Calculated properties

| crystal | system | theory | remark | result |
|---|---|---|---|---|
| Si(100)(2×1)-Br, one Br atop each dimer atom | etch step (*Si)2(*SiBr)SiBr + Br2(g) → (*Si)2SiBr2 + *SiBr2 (Br2 breaking the Si-Si dimer bond), 1.18 nm² surface cell | transition-state theory on r2SCAN+rVV10 | this method missed its lab check on barriers; a lower path may exist | log10(rate/s⁻¹) per free site, from the gas at 1 Torr and 25 °C -11.3; log10(rate/s⁻¹) per free site, from the gas at 1 Torr and 250 °C -5.6; log10(rate/s⁻¹) per free site, from the gas at 1 Torr and 600 °C -2.5; log10 k (k in s⁻¹) at 25 °C, starting from the adsorbed state -4.6; log10 k (k in s⁻¹) at 250 °C, starting from the adsorbed state 2.5; log10 k (k in s⁻¹) at 600 °C, starting from the adsorbed state 6.3 |
| clean Si(001)-(2×1) surface | reaction SnH4(g) → SnH3* + H* (dissociative adsorption) at the two atoms of one dimer (bare Ge and bare Ge), 2.36 nm² surface cell | transition-state theory on r2SCAN+rVV10 | this method missed its lab check on barriers | log10(rate/s⁻¹) per free site from the gas at 1 Torr, 800 °C 4.3; log10(rate/s⁻¹) per free site from the gas at 1 Torr, 1000 °C 4.1; log10 k (s⁻¹) for barrier crossing from the adsorbed state, 400 °C 11.0; log10 k (s⁻¹) for barrier crossing from the adsorbed state, 600 °C 11.2; log10 k (s⁻¹) for barrier crossing from the adsorbed state, 800 °C 11.4; log10 k (s⁻¹) for barrier crossing from the adsorbed state, 1000 °C 11.5 |
| α-cristobalite SiO$_2$(101) with 4.9 F atoms per nm² | ligand transfer F* + BBr3 → Br* + BFBr2, which hands Br to a top Si atom (originally bonded to 3 O and 1 F), 1.63 nm² surface cell | transition-state theory on HSE06-D3(BJ)//r2SCAN+rVV10 | r2SCAN+rVV10 missed its lab check on barriers | log10(rate/s⁻¹) per free site, from the gas at 1 Torr and 150 °C -11.9; log10(rate/s⁻¹) per free site, from the gas at 1 Torr and 250 °C -9.6; log10(rate/s⁻¹) per free site, from the gas at 1 Torr and 350 °C -8.0; log10 k (k in s⁻¹) at 150 °C, starting from the adsorbed state -4.8; log10 k (k in s⁻¹) at 250 °C, starting from the adsorbed state -1.7; log10 k (k in s⁻¹) at 350 °C, starting from the adsorbed state 0.5 |
| 2×1-reconstructed clean Ge(001) surface at +1.5% biaxial in-plane strain | reaction PH3(g) → PH2* + H* (dissociative adsorption) at the two atoms of one dimer (bare Ge and bare Ge), 2.64 nm² surface cell | transition-state theory on RPBE//r2SCAN+rVV10 | r2SCAN+rVV10 missed its lab check on barriers | log10(rate/s⁻¹) per free site from the gas at 1 Torr, 300 °C -1.8; log10(rate/s⁻¹) per free site from the gas at 1 Torr, 400 °C -1.2; log10(rate/s⁻¹) per free site from the gas at 1 Torr, 500 °C -0.8; log10 k (s⁻¹) for barrier crossing from the adsorbed state, 300 °C 5.7; log10 k (s⁻¹) for barrier crossing from the adsorbed state, 400 °C 6.7; log10 k (s⁻¹) for barrier crossing from the adsorbed state, 500 °C 7.4 |